elementary step MoO₂I₂* + Al* → MoO₂I* + AlI* on Mo(321) by rev-vdW-DF2 (remark: this method missed its lab check) => transition-state energy relative to the separately adsorbed reactants 0.46 eV
elementary step CH₃C(O)CHCHCHC* + O* → CH₃C(O)CHCCHC* + OH* on Ru(0001) by optB88-vdW//rev-vdW-DF2 (remark: the same calculation in rev-vdW-DF2 missed its lab check) => transition-state energy relative to the separately adsorbed reactants 1.67 eV
elementary step cyclo[CCCHCHCHCH]* + O* -> cyclo[CCCCHCHCH]* + OH* on the Rh(211) surface by RPBE//rev-vdW-DF2 => transition-state energy relative to the separately adsorbed reactants 1.55 eV